Compound	Symmetry	System	Theory	Remark	Result
PtAu2	C2/m	-1.2% uniaxial deformation along [100]	DFT (PBEsol)	doubtful	ΔE vs. the undeformed cell 0.575 meV atom⁻¹
ordered Cd0.2Zn0.8Te	P3m1	(0001)-plane biaxial strain: +2%, cell clamped out of plane	bond-order (force field)	-	ΔE vs. the undeformed cell 7.184 meV atom⁻¹; mean in-plane stress (negative in compression) 1.901 GPa
S	C222_1	(001)-plane biaxial strain: +1.5%, cell clamped out of plane	rev-vdW-DF2	-	ΔE vs. the undeformed cell 0.188 meV atom⁻¹; mean in-plane stress (negative in compression) 0.395 GPa
WSe3	Im-3	ε_biax = -1% in the (001) plane	DFT (PBEsol)	-	ΔE vs. the undeformed cell 2.845 meV atom⁻¹; mean in-plane stress (negative in compression) -2.229 GPa